With one-shot HSE06 on r2SCAN+rVV10 orbitals and geometries, we obtain for a free-standing (100) film of 8 cation layers cut from tetragonal (P42/nmc) HfO2 (indexed on a 3.6 × 3.6 × 5.2 Å cell, at +1.5% biaxial strain, bare) (remark: not checked against measurements; the film left that phase as it relaxed, and what it became depends on the search) an excess energy per surface area (mean of both faces, relative to the equally strained crystal) of 1.175 J/m² and an energy relative to the bulk monoclinic (P21/c) phase without strain of 513.1 meV per cation.